Q: What does PBEsol on HSE06 geometries give for Y on the Hf site paired with Y on the Hf site in o-hafnium(IV) oxide (space group Pca2_1, no. 29) (charge -1, spin 1/2, about C1 symmetry, nucleus: Hf with 7 O at 2.05 to 2.21 Å, 2.12 Å from the atom with the most spin) (remark: this charge is never the stable one; the electron may be partly the host's own; the isotropic part lacks core polarization)?
A: The Hf-177 isotropic HFCC is -14.0 MHz and the axial part (A∥ − A_iso)/2 of the ¹⁷⁷Hf hyperfine tensor is -0.43 MHz.